Calculated properties

formula  symmetry  case  method  surface formation energy [J/m²]  measured
AuCu4  I4/mmm  (101) surface, 10.7 Å film  PBEsol  1.56  Cu0.8Au0.2 (alloy): mean surface energy 1.16 J/m² (1123 K)